At the r2SCAN level, a Ga atom (bonded to 4 O; 3.22 Å from the defect) at interstitial H (charge -1; as a hydroxyl; nearest metals Ga at 2.4 Å, Ga at 2.5 Å, Zn at 2.8 Å, Ga at 2.9 Å and Ga at 3.1 Å) in amorphous-phase InGaZnO4 (remark: not checked against measurements; a learned potential made the glass; metals trap two of the electrons, and in HSE06 such forms are almost never as stable as charge +1; without the cell's charged background, about 0.2 eV higher per unit of positive charge; with the core hole its sign may differ) shows an initial-state contribution to the Ga 1s binding energy shift from the average over Ga atoms in the defect-free film of 0.50 eV and an initial-state gallium 1s core-electron binding energy minus that of the same atom without the defect of 0.11 eV.